First-principles data

Cs2YbBr3Cl [Immm] by DFT (r2SCAN) => avg. NN distance (Br) 2.843 Å
Ba₂BrCl₃H₂ [Pm, monoclinic] by DFT (r2SCAN) => avg. NN distance (Br) 3.210 Å, avg. NN distance (Cl) 2.922 Å